{"formula": "ZnSnO₃", "sg": "R3m", "case": "-1.2% biaxial strain in the (0001) plane", "xc": "rev-vdW-DF2", "out-of-plane strain normal to (0001) [%]": 2.224}
{"formula": "Ru3WO8", "sg": "R-3", "case": "+0.8% biaxial strain in the (0001) plane", "xc": "DFT-PBEsol", "out-of-plane strain normal to (0001) [%]": -0.795}
{"formula": "MgCr₆Al₂GaAs₃", "sg": "P6̄m2", "case": "+1% biaxial strain in the (0001) plane", "xc": "DFT-PBE", "out-of-plane strain normal to (0001) [%]": -0.405}
{"formula": "Hf5Al2C3", "sg": "R-3m", "case": "-3.6% biaxial strain in the (0001) plane", "xc": "DFT-PBE", "out-of-plane strain normal to (0001) [%]": 1.937}
{"formula": "GaIn₆P₇", "sg": "R3m", "case": "-1.6% biaxial strain in the (0001) plane", "xc": "DFT-PBEsol", "out-of-plane strain normal to (0001) [%]": 0.970}
{"formula": "ReRu", "sg": "P3m1", "case": "+1.5% biaxial strain in the (0001) plane", "xc": "DFT-PBEsol", "out-of-plane strain normal to (0001) [%]": -0.950}
{"formula": "GeSb₂Se₂Te₂", "sg": "R3̄m", "case": "-1.5% biaxial strain in the (0001) plane", "xc": "DFT-r2SCAN", "out-of-plane strain normal to (0001) [%]": 1.636}
{"formula": "Zr₂AgC", "sg": "P6₃/mmc", "case": "+0.5% biaxial strain in the (0001) plane", "xc": "DFT-PBEsol", "out-of-plane strain normal to (0001) [%]": -0.385}
{"formula": "CsTlPb₂F₆", "sg": "R3", "case": "+1% biaxial strain in the (0001) plane", "xc": "DFT-PBE", "out-of-plane strain normal to (0001) [%]": -1.349}
{"formula": "Cu₃TeS₃Cl", "sg": "R3m", "case": "-0.8% biaxial strain in the (0001) plane", "xc": "DFT-PBE", "out-of-plane strain normal to (0001) [%]": 0.571}
{"formula": "TiO2", "sg": "P6422", "case": "-1% biaxial strain in the (0001) plane", "xc": "DFT-PBEsol", "out-of-plane strain normal to (0001) [%]": 1.319}
{"formula": "CdTiN₂", "sg": "R3̄m", "case": "+1.6% biaxial strain in the (0001) plane", "xc": "DFT-PBEsol", "out-of-plane strain normal to (0001) [%]": -1.179}
{"formula": "ordered Si₀.₅Ge₀.₅", "sg": "P6̄m2", "case": "-1.6% biaxial strain in the (0001) plane", "xc": "DFT-r2SCAN", "out-of-plane strain normal to (0001) [%]": 0.449}
{"formula": "TiS₂", "sg": "P3̄m1", "case": "+3% biaxial strain in the (0001) plane", "xc": "PBE+D3(BJ)", "out-of-plane strain normal to (0001) [%]": -1.135}
{"formula": "MgNiO₂", "sg": "R3̄m", "case": "+1.2% biaxial strain in the (0001) plane", "xc": "DFT-PBEsol", "out-of-plane strain normal to (0001) [%]": -0.963}
{"formula": "RuCoNiSi6", "sg": "P3m1", "case": "-0.75% biaxial strain in the (0001) plane", "xc": "DFT-PBE", "out-of-plane strain normal to (0001) [%]": 0.863}
{"formula": "AgCrS₂", "sg": "R3m", "case": "+2% biaxial strain in the (0001) plane", "xc": "DFT-PBEsol", "out-of-plane strain normal to (0001) [%]": -1.542}
{"formula": "KCaCO₃F", "sg": "P6̄m2", "case": "-1% biaxial strain in the (0001) plane", "xc": "DFT-r2SCAN", "out-of-plane strain normal to (0001) [%]": 0.476}
{"formula": "Al2NP", "sg": "R3m", "case": "-1% biaxial strain in the (0001) plane", "xc": "PBE+D3(BJ)", "out-of-plane strain normal to (0001) [%]": 0.537}
{"formula": "CoCu", "sg": "P3m1", "case": "-1.5% biaxial strain in the (0001) plane", "xc": "DFT-PBE", "out-of-plane strain normal to (0001) [%]": 0.889}
{"formula": "NiAl", "sg": "R3̄m", "case": "+1.6% biaxial strain in the (0001) plane", "xc": "DFT-PBE", "out-of-plane strain normal to (0001) [%]": -0.812}
{"formula": "Zn₂PCl", "sg": "P3m1", "case": "-2.4% biaxial strain in the (0001) plane", "xc": "PBE+D3(BJ)", "out-of-plane strain normal to (0001) [%]": 1.257}
{"formula": "ordered Mg₀.₆₂₅Zn₀.₃₇₅O", "sg": "R3m", "case": "+0.5% biaxial strain in the (0001) plane", "xc": "DFT-PBE", "out-of-plane strain normal to (0001) [%]": -0.201}
{"formula": "ordered In₁.₂₅Al₀.₇₅NP", "sg": "P3m1", "case": "+3% biaxial strain in the (0001) plane", "xc": "DFT-PBE", "out-of-plane strain normal to (0001) [%]": -1.992}